SrPbSn2O6 [No. 25] was studied in PBE+U, where its conduction-band effective mass equals 0.23 m_0.
Measurements on unstrained SiC (6H, P63mc) find an electron mass of 0.61 m_e. 6H-SiC [No. 186] ((0001) biaxial strain, ε = -1.6%) was studied in GGA-PBE, where its conduction-band effective mass equals 0.63 m_0.
Cd4SnGeSi2N8 [No. 1] (in the Zn4SnGeSi2N8 lattice) was studied in PBE+D3, where its conduction-band effective mass equals 0.26 m_0.
In4GaAl2P7 [R3m] (-3% uniaxial strain along [0001], other dimensions held) was studied in GGA-PBEsol, where its conduction-band effective mass equals 0.15 m_0.
Within DFT-LDA, Mg3Zn3S5Se [P3m1] is found to have a conduction-band effective mass of 0.19 m_0.
Within DFT-LDA, SnGe3Se3Te [No. 6] (under +1.8% shear between [100] and [010]) (remark: doubtful: the gap is so narrow that the bands may be inverted) is found to have a conduction-band effective mass of 0.25 m_0.
Within GGA-PBE, KBiHf2O6 [No. 25] (+1.5% strain applied along the [010] axis) (remark: doubtful) is found to have a conduction-band effective mass of 1.27 m_0.
YIn4N5 [No. 87] ((001) biaxial strain, ε = +1.5%) was studied in DFT-LDA, where its conduction-band effective mass equals 0.09 m_0.
H2SeO4 [No. 19] (+1% strain applied along the [010] axis) was studied in rev-vdW-DF2, where its conduction-band effective mass equals 0.64 m_0.
NaCaBr3 [Pm-3m] was studied in r2SCAN meta-GGA, where its conduction-band effective mass equals 0.44 m_0.
Within GLLB-SC, CuAu-ordered Al0.5In0.5As (-0.8% strain applied along the [110] axis) is found to have a conduction-band effective mass of 0.09 m_0.
Within GGA-PBE, LiLaMo2O8 [No. 82] (pressure: 4 GPa) (remark: doubtful) is found to have a conduction-band effective mass of 4.03 m_0.
TiOF2 [P4/mmm] (at 3 GPa) was studied in GGA-PBE (remark: doubtful), where its conduction-band effective mass equals 1.44 m_0.
Within PBE+D3(BJ), Li3PS4 [No. 121] ((110) biaxial strain, ε = +0.75%) (remark: doubtful) is found to have a conduction-band effective mass of 1.12 m_0.
Within GGA-PBE, ScAl4BN6 [P3m1] (on the lattice of GaAl4BN6) is found to have a conduction-band effective mass of 1.30 m_0.
Within GGA-PBEsol, HfZrSi2O8 [C222] (on the lattice of HfZrTi2O8) (remark: doubtful) is found to have a conduction-band effective mass of 1.32 m_0.
Within r2SCAN meta-GGA, LaLuO3 [No. 156] is found to have a conduction-band effective mass of 1.09 m_0.
h-BN [No. 194] ((0001) biaxial strain, ε = +1%) was studied in optB88-vdW, where its conduction-band effective mass equals 0.52 m_0.
A freestanding sheet of ordered WS1.5Se0.5 (uniaxially strained by +3% along a shortest lattice vector, transverse dimensions unchanged) was studied in DFT-LDA, where its conduction-band effective mass equals 0.30 m_0.
Within TASK, ordered Al0.5Ga0.5As [No. 115] (in the AlGaP2 lattice) is found to have a conduction-band effective mass of 0.40 m_0.
Within GGA-PBE, TiSiC2 [No. 156] (in the ZrSiC2 lattice) is found to have a conduction-band effective mass of 0.77 m_0.
Within r²SCAN+rVV10, GeSn3O4 [P4mm] is found to have a conduction-band effective mass of 0.25 m_0.
TaNO [No. 12] (-0.8% strain applied along the [001] axis) was studied in GGA-PBEsol, where its conduction-band effective mass equals 1.12 m_0.
Sn2ZrTiO6 [Pmm2] (+3% uniaxial strain along [001], other dimensions held) was studied in GGA-PBE, where its conduction-band effective mass equals 0.35 m_0.
SrI2 [Fm-3m] (+1.5% biaxial strain in the (001) plane) was studied in GGA-PBE (remark: doubtful), where its conduction-band effective mass equals 0.54 m_0.
ordered Hf0.5Zr0.5O2 [No. 59] (+0.5% strain applied along the [100] axis) was studied in DFT-LDA, where its conduction-band effective mass equals 0.83 m_0.
Within GGA-PBE, Pb2Hg2Se3Te [No. 6] (remark: doubtful) is found to have a conduction-band effective mass of 0.12 m_0.
Within GGA-PBEsol, Ge3N4 [P31c] (+2% biaxial strain in the (0001) plane) is found to have a conduction-band effective mass of 0.24 m_0.
Within r2SCAN meta-GGA, AlIn5SbAs5 [No. 6] (remark: doubtful: the gap is so narrow that the bands may be inverted) is found to have a conduction-band effective mass of 0.02 m_0.
Within GGA-PBE, KLiTaNbO6 [C2] (remark: doubtful) is found to have a conduction-band effective mass of 2.76 m_0.
In2AlP3 [No. 119] was studied in GGA-PBE, where its conduction-band effective mass equals 0.10 m_0.
MoWTe4 [P-6m2] was studied in DFT-LDA, where its conduction-band effective mass equals 0.50 m_0.